Simulation summary

[PBE] PtNi2 [Immm, no. 71]: net magnetic moment μ = 0.56 μB per atom
[HSEsol] CaCoSi2O6 [C2/c]: net magnetic moment μ = 0.30 μB per atom
[PW91] Fe2Ni (10-10) [P-3m1, no. 164], d_slab = 16.8 Å: net magnetic moment μ = 1.90 μB per atom
[PBE] CrSn2, (0001) thin film, thickness ≈ 10 Å, Mo substituted for the outermost Cr: net magnetic moment μ = 0.48 μB per atom
[PBE] FePtNi [P3m1, no. 156]: net magnetic moment μ = 1.24 μB per atom
[vdW-DF-C09] CrOCl [Pmmn, no. 59]: net magnetic moment μ = 1.00 μB per atom
[PBE] ScVSi4, (110) film, about 8 Å thick (on the ordered crystal's own axes), with La for the outermost Sc (remark: doubtful: the cells may differ in a second way, such as a distortion that only some of them made, so their differences needn't come from the stated change): net magnetic moment μ = 0.14 μB per atom
[PBEsol] Heusler TiCo2Sn [Fm-3m], (110) surface, 4.2 Å film: net magnetic moment μ = 0.00 μB per atom
[PBE] CoCu (11-20) [P-6m2, no. 187], d_slab = 7.5 Å: net magnetic moment μ = 0.85 μB per atom
[PBEsol] rutile VO2 [P42/mnm], (100) surface, 6.8 Å film: net magnetic moment μ = 0.33 μB per atom
[r2SCAN] Al2MnCu (1 1 0) [P4/mmm, no. 123], d_slab = 4.0 Å: net magnetic moment μ = 0.89 μB per atom
[HSE06] NiGaS2Br2 [Pmm2], sheet, 1 layer (remark: doubtful): net magnetic moment μ = 0.08 μB per atom
[RPBE+U] Cr2I3Br3, sheet: net magnetic moment μ = 0.75 μB per atom
[PBEsol] PrNi2B2C [I4/mmm, no. 139]: net magnetic moment μ = 0.35 μB per atom
[PBE] Co4SiGe [Pmc21]: net magnetic moment μ = 0.22 μB per atom
[PBE] CaCu5-type LaNi5 [P6/mmm]: net magnetic moment μ = 0.24 μB per atom